Calculated properties

[PBEsol] zinc-blende AlP (space group F-43m), (110) surface, 7.7 Å film: valence band maximum below the vacuum level = 5.8 eV
[HSE06@PBE] Al2SeS(100) surface (space group Pmn21, No. 31), 9.4 Å slab: valence band maximum below the vacuum level = 5.6 eV
[rev-vdW-DF2] lead oxalate (space group P-1, No. 2), two-dimensional structure, 2-layer: valence band maximum below the vacuum level = 5.9 eV
[HSE03] beta-PbO (space group Pbcm), sheet, 2 layers: valence band maximum below the vacuum level = 5.3 eV
[optB88-vdW] alpha-hafnium nitride bromide, two-dimensional structure, 2-layer: valence band maximum below the vacuum level = 6.2 eV
[PBE] HfSiO4 (space group F-43m), (110) surface, 11.7 Å film: valence band maximum below the vacuum level = 5.5 eV
[revPBE] Si3GeSn2 (space group P3m1), (11-20) surface, 6.3 Å film, hydrogen-capped: valence band maximum below the vacuum level = 4.7 eV
[PBE] wurtzite boron nitride(10-10) surface, 8.8 Å slab: valence band maximum below the vacuum level = 6.3 eV
[HSE06@PBE] hawleyite (cadmium sulfide), (110)-oriented surface, 12.4 Å slab: valence band maximum below the vacuum level = 6.6 eV [observed: CdS (phase not stated): ionisation energy 6.7 eV (single crystal, (110) face, 1x1 surface)]
[PBE+D3(BJ)] SbBr3 (space group C2/m), sheet, 2 layers: valence band maximum below the vacuum level = 6.6 eV
[PBE] Al3InP2Sb2(010) surface (space group Cm, No. 8), 6.3 Å slab: valence band maximum below the vacuum level = 5.2 eV
[vdW-DF-cx] titanium dioxide(10-11) surface (space group P3221, No. 154), 3.9 Å slab: valence band maximum below the vacuum level = 7.5 eV [observed: TiO2 (anatase, I41/amd): ionisation energy 7.3 eV (valence band maximum relative to vacuum)]
[PBE0@PBE] BaSnF4 (space group P4/nmm), sheet, 2 layers: valence band maximum below the vacuum level = 6.7 eV
[PBEsol] rhombohedral germanium telluride(11-20) surface, 8.3 Å slab: valence band maximum below the vacuum level = 4.6 eV
[HSE06@PBE] NaLiSiH6(110) surface (space group F-43m, No. 216), 10.0 Å slab: valence band maximum below the vacuum level = 5.5 eV
[HSEsol] SrBi2O4, sheet: valence band maximum below the vacuum level = 5.7 eV
[r2SCAN] CrGaS2Br2 (space group Pmm2, No. 25), two-dimensional structure, 2-layer (remark: doubtful): valence band maximum below the vacuum level = 6.4 eV
[PBEsol] PdSeS(010) surface (space group P21/c, No. 14), 5.8 Å slab: valence band maximum below the vacuum level = 5.2 eV
[HSE06] Al2AsBi(11-20) surface (space group R3m, No. 160), 8.5 Å slab: valence band maximum below the vacuum level = 5.0 eV
[rev-vdW-DF2] In6Se5S (space group Cm, No. 8), two-dimensional structure, 2-layer (remark: doubtful): valence band maximum below the vacuum level = 5.9 eV
[PBE] cadmium chloride (space group R-3m, No. 166), two-dimensional structure, 2-layer: valence band maximum below the vacuum level = 8.0 eV
[PBEsol] In8Te4Se3S, two-dimensional structure (remark: doubtful): valence band maximum below the vacuum level = 5.2 eV
[HSE06] magnesium silicon phosphide(010) surface (space group Pna21, No. 33), 12.1 Å slab: valence band maximum below the vacuum level = 6.1 eV
[LDA] Hf3Se5S, two-dimensional structure (remark: doubtful): valence band maximum below the vacuum level = 6.7 eV